Computed values

bare amorphous HfO2, surface O atom (bonded to H and 2 Hf; donating an H bond to O; 0.2 Å above the adsorbate-free surface's top heavy atom) beside reacted acetylacetone (enol) (split into C5H7O2 (on Hf) and H (on O)), coverage 0.84 per nm²
functional: PBEsol ΔSCF on r2SCAN+rVV10 geometries
remark: its lab check passed, but had no case like this; one small patch, and a learned potential made the glass; other products may be lower
O 1s binding energy (referenced to the vacuum level of the adsorbate-free surface, calibrated to one measured line): 537.49 eV
EB(O 1s) − EB(substrate O 1s): 1.72 eV